{"formula": "the reaction Rh(EtCp)(cod)* → Rh(cyclo[CCH2CH2CHCHCH2CH2CH])(EtCp)* + H* on Rh(211) precovered with 7.9 NH per nm²", "case": "1.78 nm² cell, cod: 1,5-cyclooctadiene", "xc": "harmonic transition-state theory on optB88-vdW//rev-vdW-DF2", "remark": "the same calculation in rev-vdW-DF2 missed its lab check on clean surfaces' barriers; any barrier to entering the layer is left out; may be too fast, as any rise to the separated fragments isn't counted", "log10 of the probability of reaction per impinging gas molecule at 300 °C, provided the layer does not block it": -0.7}
{"formula": "reaction MoHCp(CO)3* → MoHCp(CO)2* + CO* on Mo(110) precovered with 1.7 (Cp) per nm²", "case": "1.75 nm² cell", "xc": "harmonic transition-state theory on RPBE//rev-vdW-DF2", "remark": "an earlier saddle may be higher; may be too fast, as any rise to the separated fragments isn't counted", "log10 of the probability of reaction per impinging gas molecule at 300 °C, provided the layer does not block it": 0.0}
{"formula": "reaction Ru(acac)2(CO)₂* → Ru(acac)2(CO)* + CO* on Ru(101̄5) predosed with 8.9 H per nm²", "case": "1.69 nm² cell, acac: acetylacetonate", "xc": "harmonic transition-state theory on optB88-vdW//rev-vdW-DF2", "remark": "the same calculation in rev-vdW-DF2 missed its lab check on clean surfaces' barriers; any barrier to entering the layer is left out; may be too fast, as any rise to the separated fragments isn't counted", "log10 of the probability of reaction per impinging gas molecule at 300 °C, provided the layer does not block it": 0.0}